Relaxed structures from a DFT study of Sn on Si's site at the C core of the basal 90° Shockley partial in SiC (P63mc)

They can include metastable forms and reference structures, such as a clean host or a free molecule. Learned potentials proposed many of the starting structures, and made any amorphous part.

The defect in the dipole's cell (C448Si447Sn, charge -2), relaxed in r2SCAN:
896
Lattice="19.5304 -20.1947 -1.4829 17.7455 20.1947 1.5496 0 0 12.3107" pbc="T T T"
C 7.013 -2.978 -0.073
Si 5.333 -2.254 -0.086
C 19.094 -17.97 -0.02
Si 20.89 -17.347 -0.022
C 20.979 -15.451 -0.001
C 15.688 -15.424 -0.003
Si 17.46 -14.802 0.002
Si 22.773 -14.828 0.005
C 17.499 -12.908 0.019
C 22.813 -12.92 0.027
Si 15.735 -12.277 0.019
Si 21.041 -12.286 0.025
Si 26.385 -12.302 0.044
C 10.43 -10.417 0.025
C 15.737 -10.398 0.033
C 21.052 -10.39 0.04
Si 13.963 -9.781 0.033
Si 19.272 -9.76 0.04
Si 24.618 -9.741 0.048
C 8.649 -7.953 0.007
C 13.943 -7.904 0.046
Si 10.422 -7.357 0.036
C 31.812 -5.315 0.034
Si 6.937 -4.849 -0.026
Si 28.18 -4.563 0.04
C 33.734 -2.812 0.007
C 28.17 -2.593 0.015
Si 31.965 -2.145 -0.004
C 26.396 -10.386 0.051
C 19.251 -7.864 0.055
C 24.615 -7.826 0.06
C 29.973 -7.819 0.052
Si 15.698 -7.261 0.054
Si 21.023 -7.229 0.06
Si 26.4 -7.169 0.062
C 10.415 -5.512 0.055
C 15.651 -5.38 0.072
C 20.97 -5.339 0.076
C 26.384 -5.251 0.072
Si 12.143 -4.822 0.074
Si 17.398 -4.729 0.077
Si 22.74 -4.689 0.082
C 12.093 -2.942 0.111
C 17.291 -2.839 0.094
C 22.622 -2.799 0.104
Si 10.325 -2.416 0.137
Si 15.499 -2.222 0.101
Si 20.798 -2.186 0.1
Si 26.218 -2.063 0.111
C 15.301 -0.337 0.113
C 20.576 -0.304 0.113
Si 13.492 0.275 0.145
Si 18.777 0.321 0.106
C 25.815 -0.221 0.235
Si 24.04 0.365 0.154
C 9.926 -0.591 0.408
C 8.317 -0.559 1.138
C 2.907 -0.321 1.424
C 29.638 -0.189 1.377
Si 4.736 0.286 1.384
C 4.897 2.182 1.429
Si 6.729 2.752 1.432
Si 18.238 -17.334 1.522
C 23.652 -15.472 1.54
C 18.326 -15.441 1.538
Si 14.831 -14.778 1.539
Si 20.107 -14.813 1.541
Si 7.769 -7.347 1.541
C 7.782 -5.494 1.526
C 4.428 -2.882 1.458
C 31 -2.758 1.545
Si 7.902 -2.386 1.455
Si 2.707 -2.216 1.463
Si 34.666 -2.185 1.54
Si 29.209 -2.036 1.523
C 34.877 -0.292 1.512
Si 36.675 0.332 1.519
Si 31.411 0.384 1.467
C 10.639 2.029 1.472
C 31.586 2.276 1.518
Si 33.355 2.881 1.529
Si 28.165 3.013 1.536
C 6.817 4.675 1.498
Si 8.621 5.323 1.545
Si 29.947 5.447 1.55
C 8.629 7.248 1.54
C 12.209 9.787 1.547
Si 10.43 10.446 1.543
C 15.8 12.31 1.534
C 21.1 12.283 1.538
Si 17.584 12.931 1.532
Si 22.873 12.888 1.539
Si 12.242 12.979 1.531
C 17.642 14.823 1.514
C 22.909 14.762 1.518
Si 14.097 15.487 1.512
Si 19.432 15.451 1.51
C 19.546 17.346 1.482
Si 17.804 17.995 1.484
C 14.857 -12.894 1.555
C 20.15 -12.913 1.56
C 25.488 -12.94 1.578
Si 13.091 -12.274 1.556
Si 18.382 -12.283 1.56
Si 23.712 -12.293 1.57
C 13.088 -10.407 1.569
C 18.389 -10.395 1.575
C 23.724 -10.386 1.583
Si 11.313 -9.806 1.567
Si 16.613 -9.766 1.576
Si 21.942 -9.753 1.582
Si 27.291 -9.739 1.593
C 11.303 -7.945 1.576
C 16.59 -7.877 1.591
C 21.928 -7.85 1.597
C 27.296 -7.812 1.598
Si 13.056 -7.299 1.587
Si 18.353 -7.243 1.597
Si 23.707 -7.204 1.601
Si 29.079 -7.162 1.59
C 13.027 -5.431 1.607
C 18.299 -5.357 1.614
C 23.666 -5.308 1.616
C 29.092 -5.23 1.581
Si 9.547 -4.913 1.597
Si 14.76 -4.757 1.616
Si 20.057 -4.713 1.619
Si 30.924 -4.654 1.571
Si 25.446 -4.638 1.62
C 9.567 -3.091 1.649
C 14.676 -2.87 1.638
C 19.939 -2.822 1.637
C 25.349 -2.744 1.647
Si 18.133 -2.203 1.638
Si 23.488 -2.151 1.646
C 17.931 -0.318 1.648
C 15.949 2.2 1.633
C 21.251 2.23 1.628
C 26.43 2.388 1.623
Si 12.352 2.769 1.603
Si 17.709 2.835 1.625
Si 22.991 2.874 1.627
C 12.249 4.68 1.594
C 17.621 4.727 1.601
C 22.924 4.761 1.601
C 28.179 4.867 1.55
Si 14.03 5.334 1.593
Si 19.385 5.364 1.598
Si 24.668 5.427 1.591
C 13.998 7.244 1.572
C 19.343 7.258 1.579
C 24.645 7.3 1.577
C 29.955 7.319 1.564
Si 12.21 7.876 1.564
Si 17.562 7.88 1.574
Si 22.872 7.893 1.577
Si 28.18 7.919 1.566
C 17.552 9.771 1.557
C 22.858 9.765 1.563
Si 15.777 10.408 1.551
Si 21.091 10.397 1.557
Si 26.398 10.379 1.567
Si 12.897 -2.271 1.654
C 12.691 -0.392 1.682
C 23.205 -0.278 1.683
Si 16.122 0.305 1.659
Si 21.417 0.337 1.655
Si 10.865 0.16 1.772
Si 26.633 0.53 1.81
Si 7.46 0.157 2.833
C 5.562 -0.378 2.891
Si 28.816 0.541 2.886
C 7.011 -2.97 3.003
Si 5.323 -2.256 2.988
C 32.244 -0.262 3.016
Si 2.058 0.317 2.976
Si 34.032 0.348 3.047
C 7.48 2.041 2.974
C 2.225 2.211 2.996
Si 4.038 2.82 2.991
Si 5.928 5.331 3.038
Si 22.069 15.422 3.049
Si 16.776 15.465 3.049
C 16.891 17.361 3.028
C 19.095 -17.971 3.059
Si 20.891 -17.348 3.058
C 20.98 -15.452 3.077
C 15.689 -15.424 3.075
Si 17.46 -14.803 3.079
Si 22.773 -14.828 3.082
C 17.499 -12.908 3.096
C 22.813 -12.92 3.104
Si 15.735 -12.277 3.097
Si 21.041 -12.286 3.102
Si 26.384 -12.303 3.126
C 10.429 -10.416 3.103
C 15.736 -10.398 3.111
C 21.052 -10.391 3.118
C 26.396 -10.387 3.129
Si 13.963 -9.78 3.111
Si 19.272 -9.76 3.118
Si 24.618 -9.741 3.126
C 8.649 -7.95 3.085
C 13.943 -7.902 3.126
C 19.251 -7.864 3.133
C 24.615 -7.826 3.137
C 29.973 -7.819 3.13
Si 10.421 -7.35 3.115
Si 15.698 -7.261 3.133
Si 21.023 -7.229 3.138
Si 26.4 -7.17 3.14
C 10.417 -5.503 3.135
C 31.812 -5.315 3.112
Si 6.939 -4.838 3.05
Si 12.147 -4.817 3.15
Si 28.18 -4.563 3.118
C 33.735 -2.812 3.084
C 28.17 -2.593 3.092
Si 31.966 -2.145 3.074
C 34.202 2.24 3.066
C 29.008 2.397 3.058
Si 30.763 2.939 3.062
C 14.941 4.708 3.139
C 20.28 4.738 3.141
C 9.529 4.798 3.106
C 25.547 4.829 3.131
C 30.813 4.817 3.085
Si 11.335 5.33 3.123
Si 16.714 5.351 3.136
Si 22.035 5.38 3.137
Si 27.302 5.462 3.097
C 11.325 7.247 3.106
C 16.674 7.252 3.116
C 21.998 7.268 3.118
C 27.296 7.325 3.104
Si 9.531 7.872 3.092
Si 14.888 7.873 3.111
Si 20.223 7.883 3.115
Si 25.522 7.911 3.113
C 9.537 9.797 3.082
C 14.883 9.773 3.093
C 20.209 9.767 3.098
C 25.512 9.773 3.107
Si 13.106 10.421 3.087
Si 18.44 10.403 3.093
Si 23.74 10.387 3.099
C 13.127 12.332 3.073
C 18.457 12.298 3.074
C 23.741 12.259 3.083
Si 14.919 12.946 3.07
Si 20.235 12.918 3.073
C 14.974 14.841 3.053
C 20.287 14.805 3.053
C 15.65 -5.38 3.153
C 20.97 -5.339 3.155
C 26.384 -5.252 3.15
Si 17.396 -4.729 3.157
Si 22.74 -4.689 3.16
C 12.107 -2.949 3.184
C 17.287 -2.838 3.176
C 22.621 -2.799 3.182
Si 10.348 -2.361 3.192
Si 15.491 -2.223 3.186
Si 20.797 -2.186 3.178
Si 26.218 -2.063 3.188
C 15.277 -0.338 3.21
C 20.574 -0.304 3.192
Si 13.443 0.26 3.25
Si 18.775 0.321 3.187
Si 24.039 0.365 3.232
C 13.253 2.161 3.184
C 18.611 2.214 3.167
C 23.866 2.259 3.17
Sn 9.527 2.635 3.153
Si 15.026 2.811 3.169
Si 20.362 2.85 3.163
Si 25.573 2.962 3.16
C 10.216 -0.537 3.317
C 25.815 -0.221 3.312
C 7.969 -0.539 4.397
C 4.427 -2.879 4.543
Si 2.704 -2.216 4.544
C 2.901 -0.322 4.511
C 29.639 -0.19 4.454
Si 4.727 0.278 4.474
Si 31.413 0.384 4.545
C 4.892 2.177 4.538
Si 6.72 2.751 4.544
C 17.995 19.89 4.539
Si 18.238 -17.334 4.6
C 23.649 -15.471 4.62
C 18.326 -15.441 4.615
Si 14.831 -14.778 4.616
Si 20.107 -14.813 4.619
C 14.857 -12.894 4.633
C 20.15 -12.913 4.637
Si 13.09 -12.273 4.633
Si 18.382 -12.283 4.638
Si 23.71 -12.293 4.648
C 13.088 -10.406 4.646
Si 11.313 -9.805 4.644
Si 7.77 -7.34 4.618
C 7.782 -5.484 4.603
Si 30.924 -4.654 4.648
C 31.001 -2.758 4.623
Si 7.86 -2.351 4.554
Si 34.666 -2.185 4.618
Si 29.209 -2.036 4.6
C 34.877 -0.292 4.59
Si 36.675 0.331 4.597
C 31.587 2.276 4.596
Si 33.356 2.88 4.606
Si 28.165 3.013 4.613
C 6.814 4.674 4.575
C 28.179 4.868 4.628
Si 8.618 5.32 4.644
Si 29.947 5.447 4.627
C 8.628 7.246 4.642
C 29.955 7.319 4.642
Si 12.209 7.874 4.645
Si 28.18 7.92 4.644
C 12.209 9.786 4.63
C 17.552 9.771 4.634
C 22.858 9.767 4.64
Si 10.43 10.446 4.621
Si 15.777 10.408 4.629
Si 21.091 10.398 4.634
Si 26.399 10.382 4.644
C 15.8 12.31 4.611
C 21.101 12.284 4.616
Si 17.584 12.932 4.609
Si 22.874 12.891 4.617
Si 12.242 12.979 4.609
C 17.642 14.823 4.591
C 22.91 14.767 4.596
Si 14.097 15.487 4.589
Si 19.433 15.451 4.587
C 19.548 17.346 4.56
Si 17.805 17.994 4.561
C 25.485 -12.942 4.657
C 18.389 -10.394 4.653
C 23.724 -10.387 4.661
Si 16.613 -9.766 4.654
Si 21.942 -9.753 4.66
Si 27.291 -9.74 4.671
C 11.303 -7.944 4.653
C 16.59 -7.877 4.67
C 21.928 -7.85 4.674
C 27.296 -7.813 4.676
Si 13.055 -7.297 4.666
Si 18.353 -7.243 4.675
Si 23.707 -7.205 4.679
Si 29.08 -7.162 4.668
C 13.023 -5.428 4.69
C 18.298 -5.357 4.693
C 23.666 -5.309 4.694
C 29.093 -5.23 4.658
Si 9.542 -4.883 4.665
Si 14.755 -4.754 4.696
Si 20.056 -4.713 4.697
Si 25.446 -4.638 4.697
C 9.555 -3.042 4.712
C 14.663 -2.867 4.724
C 19.938 -2.822 4.715
C 25.349 -2.744 4.725
Si 12.876 -2.265 4.738
Si 18.132 -2.202 4.717
Si 23.488 -2.151 4.724
C 17.928 -0.318 4.728
Si 16.116 0.304 4.742
Si 21.418 0.337 4.733
C 15.948 2.2 4.713
C 21.251 2.23 4.706
C 26.43 2.388 4.7
Si 12.339 2.749 4.741
Si 17.708 2.835 4.702
Si 22.992 2.874 4.704
C 12.238 4.666 4.672
C 17.62 4.726 4.679
C 22.924 4.761 4.678
Si 14.023 5.327 4.673
Si 19.384 5.364 4.675
Si 24.668 5.427 4.669
C 13.995 7.239 4.652
C 19.342 7.258 4.656
C 24.645 7.3 4.654
Si 17.562 7.879 4.652
Si 22.872 7.894 4.654
C 12.608 -0.396 4.828
C 23.206 -0.278 4.761
Si 10.683 0.135 4.915
Si 26.634 0.531 4.887
C 10.609 2.02 4.881
Si 7.355 0.209 5.919
C 5.515 -0.357 6.034
Si 28.816 0.541 5.963
C 19.093 -17.97 6.139
Si 20.888 -17.346 6.139
Si 6.93 -4.851 6.132
C 6.993 -2.992 6.095
Si 5.315 -2.254 6.081
C 32.244 -0.262 6.094
Si 2.053 0.317 6.061
Si 34.033 0.348 6.125
C 7.651 2.109 6.073
C 2.22 2.211 6.081
C 34.202 2.24 6.144
C 29.008 2.398 6.136
Si 4.03 2.822 6.079
Si 30.763 2.939 6.14
Si 5.925 5.332 6.117
Si 14.92 12.946 6.147
C 14.975 14.841 6.131
C 20.286 14.806 6.131
Si 22.069 15.423 6.129
Si 16.776 15.465 6.127
C 16.891 17.361 6.105
C 15.688 -15.424 6.152
C 20.979 -15.45 6.156
Si 17.46 -14.802 6.157
Si 22.772 -14.826 6.162
C 17.499 -12.908 6.173
C 22.812 -12.919 6.182
Si 15.735 -12.277 6.174
Si 21.04 -12.286 6.18
Si 26.388 -12.313 6.202
C 10.429 -10.416 6.179
C 15.736 -10.397 6.189
C 21.052 -10.39 6.195
C 26.399 -10.393 6.206
Si 13.962 -9.78 6.188
Si 19.272 -9.76 6.196
Si 24.619 -9.744 6.203
C 8.648 -7.95 6.162
C 13.943 -7.902 6.203
C 19.251 -7.864 6.211
C 24.616 -7.828 6.215
C 29.973 -7.82 6.208
Si 10.418 -7.348 6.187
Si 15.697 -7.259 6.211
Si 21.023 -7.229 6.216
Si 26.4 -7.17 6.217
C 10.408 -5.498 6.205
C 15.648 -5.378 6.232
C 20.97 -5.339 6.232
C 26.384 -5.252 6.228
C 31.812 -5.315 6.19
Si 12.136 -4.815 6.229
Si 17.395 -4.728 6.235
Si 22.74 -4.689 6.238
Si 28.18 -4.563 6.195
C 33.735 -2.812 6.162
C 28.17 -2.593 6.17
Si 31.966 -2.145 6.151
C 18.612 2.215 6.244
C 23.867 2.259 6.247
Si 20.363 2.85 6.24
Si 25.573 2.962 6.237
C 9.524 4.62 6.189
C 14.942 4.709 6.217
C 20.28 4.738 6.218
C 25.547 4.829 6.208
C 30.813 4.816 6.162
Si 11.318 5.291 6.202
Si 16.714 5.353 6.213
Si 22.036 5.38 6.214
Si 27.302 5.462 6.174
C 11.309 7.222 6.182
C 16.675 7.252 6.193
C 21.998 7.268 6.195
C 27.296 7.325 6.181
Si 9.53 7.876 6.174
Si 14.887 7.871 6.188
Si 20.223 7.883 6.192
Si 25.522 7.911 6.19
C 9.538 9.798 6.162
C 14.883 9.772 6.17
C 20.209 9.767 6.175
C 25.512 9.773 6.183
Si 13.106 10.421 6.166
Si 18.44 10.403 6.17
Si 23.741 10.388 6.176
C 13.127 12.331 6.151
C 18.457 12.298 6.151
C 23.742 12.262 6.16
Si 20.234 12.919 6.15
C 12.079 -2.934 6.271
C 17.284 -2.837 6.255
C 22.622 -2.799 6.26
Si 10.307 -2.404 6.297
Si 15.487 -2.22 6.263
Si 20.797 -2.186 6.256
Si 26.219 -2.063 6.265
C 15.272 -0.336 6.292
C 20.575 -0.303 6.269
Si 13.439 0.268 6.332
Si 18.776 0.321 6.264
Si 24.041 0.365 6.309
C 13.281 2.166 6.28
Si 9.544 2.666 6.256
Si 15.038 2.814 6.255
C 25.816 -0.221 6.389
C 9.873 -0.583 6.586
C 8.271 -0.559 7.294
C 29.639 -0.19 7.531
C 4.42 -2.882 7.626
Si 7.876 -2.392 7.609
Si 2.699 -2.215 7.627
C 2.888 -0.319 7.605
Si 4.702 0.294 7.572
Si 31.412 0.384 7.622
C 4.914 2.189 7.612
Si 6.761 2.774 7.613
C 19.546 17.347 7.641
Si 17.804 17.994 7.64
C 17.992 19.89 7.62
Si 18.235 -17.333 7.677
C 23.65 -15.466 7.699
C 18.325 -15.44 7.693
Si 14.831 -14.778 7.694
Si 20.106 -14.811 7.697
C 14.857 -12.894 7.71
C 20.149 -12.911 7.715
C 25.486 -12.94 7.735
Si 13.09 -12.274 7.711
Si 18.381 -12.283 7.715
Si 23.711 -12.292 7.726
C 13.087 -10.406 7.724
C 18.388 -10.394 7.731
C 23.725 -10.386 7.739
Si 11.312 -9.805 7.72
Si 16.613 -9.765 7.731
Si 21.942 -9.753 7.738
Si 27.292 -9.742 7.748
C 11.301 -7.943 7.727
C 16.59 -7.877 7.747
Si 7.767 -7.351 7.696
Si 13.053 -7.297 7.742
Si 29.08 -7.162 7.745
C 7.777 -5.5 7.682
C 29.092 -5.23 7.736
Si 30.924 -4.654 7.726
C 31 -2.757 7.7
Si 34.665 -2.185 7.696
Si 29.209 -2.036 7.678
C 34.876 -0.292 7.669
Si 36.673 0.332 7.677
C 31.586 2.276 7.673
Si 33.355 2.881 7.684
Si 28.165 3.013 7.691
C 6.812 4.684 7.659
C 28.179 4.867 7.705
Si 8.624 5.285 7.714
Si 14.023 5.328 7.749
Si 24.669 5.427 7.746
Si 29.947 5.447 7.705
C 8.636 7.222 7.709
C 13.993 7.239 7.729
C 19.343 7.259 7.734
C 24.645 7.3 7.731
C 29.954 7.319 7.72
Si 12.204 7.864 7.72
Si 17.562 7.879 7.729
Si 22.873 7.894 7.731
Si 28.18 7.919 7.721
C 12.207 9.78 7.705
C 17.552 9.771 7.712
C 22.858 9.766 7.717
Si 10.431 10.445 7.699
Si 15.778 10.407 7.706
Si 21.091 10.396 7.711
Si 26.398 10.382 7.721
C 15.8 12.309 7.689
C 21.099 12.282 7.693
Si 17.584 12.931 7.687
Si 22.871 12.887 7.695
Si 12.242 12.979 7.687
C 17.642 14.823 7.669
C 22.903 14.759 7.676
Si 14.097 15.487 7.667
Si 19.432 15.451 7.666
C 21.929 -7.85 7.752
C 27.297 -7.814 7.753
Si 18.353 -7.243 7.752
Si 23.708 -7.206 7.756
C 13.02 -5.425 7.764
C 18.298 -5.357 7.77
C 23.667 -5.309 7.772
Si 9.539 -4.917 7.752
Si 14.752 -4.752 7.772
Si 20.057 -4.713 7.774
Si 25.447 -4.638 7.775
C 9.548 -3.092 7.812
C 14.653 -2.861 7.799
C 19.939 -2.822 7.792
C 25.35 -2.744 7.802
Si 12.864 -2.261 7.816
Si 18.132 -2.202 7.793
Si 23.489 -2.151 7.801
C 17.93 -0.317 7.805
C 23.208 -0.278 7.838
Si 16.119 0.307 7.817
Si 21.42 0.337 7.809
C 10.51 2.08 7.82
C 15.957 2.201 7.793
C 21.253 2.23 7.782
C 26.43 2.388 7.778
Si 12.31 2.76 7.792
Si 17.713 2.837 7.782
Si 22.993 2.874 7.781
C 12.239 4.669 7.75
C 17.621 4.727 7.756
C 22.924 4.761 7.756
Si 19.385 5.365 7.753
C 12.577 -0.38 7.895
Si 10.69 0.176 8.021
Si 26.633 0.531 7.965
Si 7.481 0.203 8.925
Si 28.816 0.541 9.04
Si 5.325 -2.255 9.148
C 5.6 -0.36 9.062
Si 2.049 0.321 9.144
C 7.676 2.106 9.136
C 19.091 -17.969 9.214
Si 20.886 -17.344 9.212
C 15.688 -15.424 9.23
C 20.977 -15.448 9.233
Si 17.459 -14.802 9.235
Si 22.771 -14.823 9.239
C 8.648 -7.955 9.24
Si 6.933 -4.853 9.207
C 7.003 -2.983 9.163
C 33.734 -2.812 9.24
C 28.17 -2.593 9.247
Si 31.966 -2.145 9.229
C 32.242 -0.262 9.171
Si 34.03 0.348 9.203
C 2.226 2.215 9.158
C 34.2 2.24 9.221
C 29.008 2.397 9.213
Si 4.043 2.83 9.153
Si 30.763 2.939 9.217
C 30.813 4.816 9.24
Si 5.926 5.336 9.198
Si 9.531 7.867 9.247
C 9.538 9.792 9.237
C 14.883 9.772 9.247
Si 13.106 10.418 9.241
Si 18.44 10.403 9.247
C 13.127 12.33 9.227
C 18.457 12.298 9.229
C 23.739 12.257 9.238
Si 14.919 12.946 9.225
Si 20.234 12.917 9.228
C 14.974 14.84 9.209
C 20.284 14.804 9.21
Si 22.065 15.42 9.207
Si 16.776 15.465 9.205
C 16.89 17.361 9.185
C 17.499 -12.907 9.251
C 22.812 -12.917 9.26
Si 15.735 -12.277 9.252
Si 21.039 -12.285 9.258
Si 26.388 -12.311 9.28
C 10.43 -10.417 9.257
C 15.736 -10.397 9.266
C 21.051 -10.39 9.273
C 26.399 -10.392 9.284
Si 13.962 -9.78 9.265
Si 19.272 -9.76 9.273
Si 24.62 -9.744 9.281
C 13.942 -7.902 9.279
C 19.252 -7.864 9.288
C 24.616 -7.828 9.293
C 29.973 -7.819 9.285
Si 10.421 -7.358 9.267
Si 15.697 -7.259 9.287
Si 21.024 -7.229 9.293
Si 26.4 -7.17 9.294
C 10.413 -5.512 9.288
C 15.647 -5.377 9.307
C 20.971 -5.34 9.309
C 26.384 -5.252 9.305
C 31.812 -5.315 9.267
Si 12.139 -4.819 9.307
Si 17.395 -4.728 9.311
Si 22.74 -4.689 9.315
Si 28.18 -4.563 9.273
C 12.084 -2.936 9.349
C 17.283 -2.836 9.33
C 22.623 -2.799 9.337
Si 15.486 -2.219 9.338
Si 20.799 -2.186 9.332
Si 26.219 -2.063 9.343
C 20.579 -0.304 9.345
Si 18.783 0.322 9.338
C 13.259 2.169 9.336
C 18.619 2.216 9.321
C 23.866 2.259 9.325
Si 9.545 2.687 9.293
Si 15.031 2.815 9.322
Si 20.367 2.851 9.318
Si 25.573 2.962 9.315
C 9.527 4.627 9.27
C 14.942 4.71 9.293
C 20.282 4.739 9.295
C 25.547 4.829 9.286
Si 11.322 5.294 9.281
Si 16.715 5.353 9.29
Si 22.037 5.381 9.291
Si 27.302 5.462 9.252
C 11.312 7.221 9.261
C 16.674 7.253 9.271
C 21.999 7.268 9.273
C 27.296 7.325 9.259
Si 14.887 7.872 9.265
Si 20.224 7.883 9.27
Si 25.522 7.91 9.267
C 20.209 9.767 9.253
C 25.512 9.772 9.261
Si 23.739 10.385 9.254
Si 10.315 -2.412 9.376
C 15.266 -0.334 9.361
Si 13.434 0.275 9.402
Si 24.041 0.365 9.387
C 25.816 -0.221 9.467
C 9.896 -0.581 9.67
C 8.306 -0.561 10.35
C 29.638 -0.189 10.61
Si 4.752 0.291 10.626
C 4.431 -2.877 10.698
Si 7.89 -2.393 10.684
Si 2.708 -2.215 10.7
C 2.919 -0.319 10.667
C 34.873 -0.292 10.747
Si 31.411 0.384 10.7
C 4.928 2.185 10.68
Si 6.775 2.764 10.685
C 6.818 4.678 10.733
C 17.641 14.823 10.747
Si 14.097 15.487 10.744
Si 19.431 15.451 10.744
C 19.544 17.346 10.721
Si 17.802 17.995 10.72
C 17.989 19.891 10.702
Si 18.236 -17.333 10.755
C 23.65 -15.469 10.771
C 18.325 -15.44 10.771
Si 14.831 -14.778 10.772
Si 20.106 -14.811 10.775
C 14.857 -12.894 10.788
C 20.15 -12.912 10.793
C 25.485 -12.942 10.811
Si 13.091 -12.274 10.789
Si 18.382 -12.283 10.793
Si 23.71 -12.293 10.803
C 13.088 -10.408 10.801
C 18.388 -10.394 10.808
C 23.725 -10.386 10.816
Si 11.313 -9.808 10.799
Si 16.613 -9.766 10.808
Si 21.942 -9.753 10.815
Si 27.291 -9.739 10.826
C 11.303 -7.948 10.807
C 16.59 -7.877 10.823
C 21.929 -7.85 10.829
C 27.296 -7.813 10.831
Si 7.767 -7.351 10.774
Si 13.055 -7.299 10.82
Si 18.353 -7.243 10.829
Si 23.707 -7.205 10.834
Si 29.08 -7.162 10.823
C 7.778 -5.498 10.758
C 13.023 -5.428 10.841
C 18.299 -5.357 10.846
C 23.666 -5.309 10.849
C 29.092 -5.23 10.813
Si 9.543 -4.922 10.829
Si 14.755 -4.754 10.85
Si 30.924 -4.654 10.803
C 31 -2.758 10.778
Si 34.664 -2.185 10.774
Si 29.209 -2.036 10.756
Si 36.669 0.333 10.755
C 10.518 2.083 10.844
C 31.586 2.276 10.751
Si 33.354 2.88 10.762
Si 28.165 3.013 10.769
C 12.243 4.673 10.827
C 17.623 4.728 10.833
C 22.924 4.761 10.834
C 28.179 4.867 10.783
Si 8.628 5.287 10.792
Si 14.026 5.331 10.827
Si 19.386 5.366 10.83
Si 24.669 5.427 10.824
Si 29.947 5.447 10.782
C 8.636 7.224 10.785
C 13.995 7.241 10.807
C 19.343 7.259 10.811
C 24.645 7.3 10.809
C 29.955 7.319 10.797
Si 12.205 7.866 10.798
Si 17.563 7.88 10.806
Si 22.872 7.893 10.809
Si 28.18 7.919 10.799
C 12.208 9.781 10.782
C 17.552 9.771 10.789
C 22.857 9.765 10.795
Si 10.431 10.446 10.775
Si 15.778 10.408 10.783
Si 21.091 10.396 10.789
Si 26.398 10.379 10.799
C 15.8 12.309 10.766
C 21.099 12.282 10.771
Si 17.584 12.931 10.765
Si 22.872 12.886 10.773
Si 12.242 12.979 10.764
C 22.906 14.76 10.753
Si 20.057 -4.713 10.851
Si 25.447 -4.638 10.852
C 9.557 -3.097 10.885
C 14.659 -2.862 10.875
C 19.941 -2.822 10.868
C 25.35 -2.744 10.88
Si 12.873 -2.262 10.895
Si 18.135 -2.202 10.868
Si 23.489 -2.151 10.879
C 17.938 -0.317 10.875
C 23.207 -0.278 10.916
Si 16.133 0.308 10.883
Si 21.419 0.337 10.888
C 15.961 2.202 10.858
C 21.253 2.23 10.861
C 26.43 2.388 10.856
Si 12.318 2.765 10.861
Si 17.716 2.838 10.854
Si 22.993 2.874 10.86
C 12.597 -0.377 10.966
Si 26.633 0.531 11.044
Si 10.713 0.178 11.101
Si 7.503 0.2 12.015
C 5.615 -0.361 12.135
Si 28.815 0.541 12.119
C 32.242 -0.262 12.249
Si 2.057 0.32 12.209
C 7.688 2.104 12.213
C 2.221 2.214 12.225
Si 4.032 2.826 12.218
Si 34.03 0.348 12.281
C 34.201 2.24 12.299
C 29.008 2.397 12.291
Si 9.573 2.683 12.334
Si 30.763 2.939 12.295
C 9.533 4.629 12.347
C 30.813 4.816 12.318
Si 5.927 5.332 12.273
Si 27.302 5.462 12.33
C 11.312 7.227 12.34
C 16.677 7.254 12.348
C 27.296 7.325 12.337
Si 9.531 7.878 12.321
Si 14.889 7.874 12.342
Si 20.224 7.883 12.348
Si 25.522 7.91 12.345
C 9.539 9.799 12.313
C 14.884 9.774 12.325
C 20.209 9.767 12.331
C 25.512 9.771 12.339
Si 13.106 10.422 12.318
Si 18.44 10.403 12.325
Si 23.739 10.385 12.332
C 13.127 12.332 12.304
C 18.457 12.299 12.307
C 23.739 12.257 12.316
Si 14.919 12.946 12.302
Si 20.235 12.918 12.306
C 14.974 14.841 12.286
C 20.287 14.805 12.287
Si 22.069 15.422 12.284
Si 16.775 15.465 12.283
C 16.889 17.361 12.262
C 13.294 2.173 12.393
C 18.612 2.215 12.399
C 23.866 2.259 12.403
Si 15.047 2.82 12.391
Si 20.363 2.85 12.396
Si 25.573 2.962 12.393
C 14.948 4.714 12.37
C 20.28 4.738 12.373
C 25.547 4.829 12.364
Si 11.326 5.299 12.359
Si 16.718 5.355 12.367
Si 22.036 5.38 12.37
C 21.998 7.267 12.351
C 17.994 19.89 13.771
